Calculations on tetragonal Mg3 O4 Zn1 in P4/nmm ((001) biaxial strain, ε = -2.25%) with HSE06+BSE yield a refractive index at 589 nm with excitons of 1.893.
With r2SCAN meta-GGA, we obtain for cubic Cu1 In1 Zn1 Zr1 in F-43m a phonon-limited resistivity at 300 K of 28 μΩ cm.
Calculations on tetragonal H4 K1 Mg1 Rb1 in I4mm (pressurized to 10 GPa) with PBEsol+D3(BJ) yield a computed smallest direct gap of 3.944 eV.
Calculations on trigonal C1 Ge1 Si1 in P3m1 (under uniaxial strain of -3% in the [0001] direction, other dimensions fixed) with mBEEF yield a density of states within about 0.2 eV of the Fermi level of 0.164 states/eV per atom.